DFT results

Q: What does r2SCAN meta-GGA give for Cu4Sn2SeSTe4 [Cm, No. 8] (with the lattice vectors of Cu4Ge2SeSTe4)?
A: The mean distance to the nearest neighbour is 2.395 Å and the mean distance from the Sn site to its 4 nearest neighbours is 2.657 Å.

Q: What does r2SCAN meta-GGA give for TiRh [P4/mmm] (+4.5% shear strain between [100] and [001])?
A: The mean distance to the nearest neighbour is 2.647 Å, the shortest distance from Ti to its first shell of neighbours is 2.647 Å and the longest distance from Ti to its first shell of neighbours is 2.950 Å.

Task: estimate the r2SCAN meta-GGA result for Ni4AuIn [C2/m, No. 12] (with the lattice vectors of Pd4AuIn).
Answer: mean distance to the nearest neighbour 2.665 Å and mean distance from the Ni site to its 12 nearest neighbours 2.830 Å

Q: What does r2SCAN meta-GGA give for Ni2C [P42/mnm, No. 136] (with the lattice vectors of Ni2N)?
A: The mean distance to the nearest neighbour is 1.886 Å and the mean distance from the C site to its 6 nearest neighbours is 1.905 Å.

Q: What does r2SCAN meta-GGA give for BaAl2V2O8 [P-3, No. 147] (with the lattice vectors of BaAl2Zr2O8)?
A: The mean distance to the nearest neighbour is 1.861 Å and the mean distance from the V site to its 4 nearest neighbours is 1.805 Å.

Task: estimate the r2SCAN meta-GGA result for BaLa2Hg4 [Immm, No. 71] (with the lattice vectors of BaSr2Hg4).
Answer: mean distance to the nearest neighbour 3.212 Å and mean distance from the La site to its 7 nearest neighbours 3.342 Å

Q: What does r2SCAN meta-GGA give for AuSi2 [Pbca] (+4.5% shear strain between [100] and [001])?
A: The mean distance to the nearest neighbour is 2.391 Å, the shortest distance from Au to its first shell of neighbours is 2.467 Å and the longest distance from Au to its first shell of neighbours is 2.593 Å.

Task: estimate the DFT (PBEsol) result for L10 MnGa [P4/mmm] (+3% uniaxial strain along [110], other dimensions held) (remark: not the ground state).
Answer: mean distance to the nearest neighbour 2.566 Å, shortest distance from Mn to its first shell of neighbours 2.566 Å and longest distance from Mn to its first shell of neighbours 2.821 Å